| Crystal | Case | Theory | Remark | Result |
|---|---|---|---|---|
| TiN (100), bare | reaction C4H10N* → C4H8 + NH2* at a full inhibitor layer of butylamine (bound by BuNH2 → C4H10N* + ½ H2; 5.6 per nm²), 1.78 nm² cell | optB88-vdW//r²SCAN+rVV10 | r2SCAN+rVV10 missed its lab check on layers' densities and losses | barrier height 2.46 eV; ΔE$_{rxn}$ to the adsorbed products 0.71 eV; overall reaction energy to the desorbed, non-interacting products 1.29 eV; desorption energy E$_{des}$ of the gas-phase product 0.58 eV |
| Ru(0001) (clean surface) | reaction [C6H5FN]* + Ru(tmm)(CO)3 → [C6H5FN]Ru(tmm)(CO)2* + CO (Ru(tmm)(CO)3 = tricarbonyl(trimethylenemethane)ruthenium) at a full inhibitor layer of FC6H4NH2 (bound by FC6H4NH2 → C6H5NF* + ½ H2; 2.5 per nm²), 1.57 nm² cell | r²SCAN+rVV10 | not checked against measurements | reaction energy before product desorption, relative to the separated reactants -1.32 eV; ΔE$_{rxn}$ (separated reactants → separated products) 0.68 eV |
| methylated amorphous SiO2 (a model of SiOCH), with 2.8 Si-CH3 and 1.4 OH per nm², carrying the product of O-H* + Ru(EtCp)(NC4H4) → O-Ru(EtCp)* + pyrrole | reaction Ru(EtCp)* + H2 → RuH* + EtCpH, 1.45 nm² cell, gas at 10 Pa | transition-state theory on HSE06-D3(BJ)//r²SCAN+rVV10 | not checked against measurements; from a constrained structure, not a true saddle; one patch of a glass that a learned potential made; the reference surface relaxed to a lower form; the slab may have a lower form; with estimated vibrations | log10 of the reactive sticking coefficient at 250 °C -26.0 |
| bare W(110) | reaction MoF6 → MoF6* (between the inhibitors) at a full inhibitor layer of ethanol (bound by EtOH → C2H5O* + ½ H2; 6.7 per nm²), 1.48 nm² cell | rev-vdW-DF2//r²SCAN+rVV10 | not checked against measurements | reaction energy before product desorption, relative to the separated reactants -1.27 eV |
| amorphous HfO$_2$ with a surface F density of 6.7 nm⁻² | bis(ethylcyclopentadienyl)ruthenium adsorbed, 1.19 nm² cell | r²SCAN+rVV10 | crowded by its periodic images; one patch of a glass that a learned potential made; the slab has a lower form | μ$_{cell}$(after adsorption) − μ$_{cell}$(before adsorption), positive for the positive end outward 0.46 e Å; adsorption-energy ZPE correction 0.03 eV |
| Cu(111) (clean surface) | reaction Hf(NMe2)4 → Hf(NMe2)3* + NMe2* (Hf(NMe2)4 = tetrakis(dimethylamido)hafnium) at a full inhibitor layer of isopropanol (bound by iPrOH → C3H7O* + ½ H2; 3.4 per nm²), less one molecule per cell,, 1.48 nm² cell, gas at 10 Pa | transition-state theory on r²SCAN+rVV10 | not checked against measurements; an unconfirmed saddle; the inhibitors move aside, over an unknown barrier; the product can fall back, so it assumes a further step that takes 1 s; with estimated vibrations | log10(net TOF / s⁻¹) at 150 °C, without competing reactions -19.2; log10(net TOF / s⁻¹) at 250 °C, without competing reactions -19.1; log10(net TOF / s⁻¹) at 350 °C, without competing reactions -19.0 |